Simulation summary

* monoclinic Cd2 Hg2 Te7 Zn3 (Cm), neutral point defect V_Cd (site 1 of 2), 42-atom cell, chemical potentials of the pure elements: PBEsol defect formation enthalpy ΔH_f 1.95 eV
* rhombohedral Hg1 S1 Se1 Zn1 (R3m), neutral point defect V_S, 28-atom cell, chemical potentials of the pure elements: SevenNet-l3i5 (machine-learned potential) defect formation enthalpy ΔH_f 1.55 eV
* Ca3Cu2Mn2As4 (P-3m1), neutral Cu vacancy, 33-atom cell, from the pure elements: r2SCAN defect formation enthalpy ΔH_f 0.26 eV
* orthorhombic Al2 Sn1 Zr5 (Fmmm), neutral point defect V_Zr (14-fold site), 32-atom cell, chemical potentials of the pure elements: PET-OMat-S (machine-learned potential) defect formation enthalpy ΔH_f 2.52 eV
* monoclinic La5 Tl3 (C2/c), neutral point defect Tl_i, 32-atom supercell, Tl-rich conditions: TM (remark: doubtful: it includes the strain energy of another functional's geometry) defect formation enthalpy ΔH_f 1.06 eV
* F8 Ge2 Sn1, neutral point defect Sn_Ge in a sheet, 33-atom cell, chemical potentials of the pure elements: r2SCAN+rVV10 defect formation enthalpy ΔH_f -0.90 eV
* tetragonal Ca2 Cu4 Ga1 Si3 (P-4m2), neutral point defect V_Si (4-fold site), 30-atom cell, chemical potentials of the pure elements: r2SCAN (remark: doubtful) defect formation enthalpy ΔH_f 1.54 eV
* monoclinic In1 N6 Sc4 Y1 (Pm), neutral point defect V_Sc (site 4 of 4), 24-atom cell, chemical potentials of the pure elements: OFR2 (remark: doubtful: it includes the strain energy of another functional's geometry) defect formation enthalpy ΔH_f 9.77 eV